DFT results

At the r2SCAN-L level, ZrSn4S2Se8 (Cm) shows a theoretical min. direct gap of 0.803 eV.

According to HSEsol, In2Sr2O5 (C2/m, no. 12) has a theoretical min. direct gap of 3.393 eV.

At the HSE12 level, Zn2MgS2Te(100) surface (Imm2, no. 44) (t_film = 10.0 Å) shows a theoretical min. direct gap of 2.831 eV.

At the HISS level, the (11-20) surface of Cd4HgSTe4 (R3m) (4.5 Å film) shows a theoretical min. direct gap of 2.868 eV.